r²SCAN gives a cubic ordered Hg$_{0.75}$Cd$_{0.25}$Te(100) slab (space group P$\bar{4}$3m, No. 215) a surface energy of 0.1 J m⁻².
r²SCAN gives a monoclinic Pd$_{4}$GeAs$_{3}$(011) slab (space group Pm, No. 6) a surface energy of 0.6 J m⁻².